First-principles data

compound & case & theory & remark & quadrupole coupling C_Q of ⁶⁷Zn [MHz] & field-gradient asymmetry η \\
\hline
low-density amorphous InGaZnO4 (4.75 g/cm³) & Zn atom (bonded to 4 O at 1.89 to 2.32 Å), defect-free, quenched sample 3 & DFT (r2SCAN) & such values missed their lab check; a learned potential made the glass & 37.6 & 0.72 \\